First-principles data

crystal; symmetry; theory; result
Rb2LaScS4; P2/m, No. 10; r2SCAN+rVV10; "electron density-of-states effective mass 1.3 mₑ; conduction band effective density of states Nc at 300 K 3.6e+19 cm⁻³; spacing of the two lowest CBs 0.09 eV; hole effective mass 0.97 mₑ; hole DOS effective mass 1.2 mₑ; NV (300 K) 3.4e+19 cm⁻³"
potassium strontium vanadate; P2_12_12_1, No. 19; DFT (r2SCAN); "electron density-of-states effective mass 17 mₑ; conduction band effective density of states Nc at 300 K 1.8e+21 cm⁻³; spacing of the two lowest CBs 0.00 eV; hole effective mass 3.1 mₑ; hole DOS effective mass 4.1 mₑ; NV (300 K) 2.1e+20 cm⁻³"
Ba2ScUS6; P2_1/c, No. 14; r2SCAN+rVV10; "electron density-of-states effective mass 4.3 mₑ; conduction band effective density of states Nc at 300 K 2.2e+20 cm⁻³; energy of the next same-spin conduction band above the lowest conduction band 0.00 eV; hole DOS effective mass 27 mₑ; NV (300 K) 3.5e+21 cm⁻³; energy separation to the next valence band of the same spin 0.00 eV"
CsRbEu2Sb2; P4mm, No. 99; r2SCAN+rVV10; "electron density-of-states effective mass 0.51 mₑ; conduction band effective density of states Nc at 300 K 9.1e+18 cm⁻³; energy of the next same-spin conduction band above the lowest conduction band 0.23 eV; separation between the spin-up and spin-down conduction band minima 0.46 eV; hole effective mass 45 mₑ; hole DOS effective mass 35 mₑ"